First-principles data

[r2SCAN+rVV10] HfO₂ in the tetragonal P42/nmc structure with Er replacing 18.8% of the cations, charge-balanced by vacancies on 4.69% of the O sites, stress-free, one quasi-random Hf26Er6O61 cell (remark: the tetragonal cell is distorted, and is tetragonal only on average; the cell is held, and may deform if free; nearer to cubic than to tetragonal): average Z*_Born(Er) = 3.93 e, average Z*_Born(Hf) = 5.21 e, average Z*_Born(O) = -2.61 e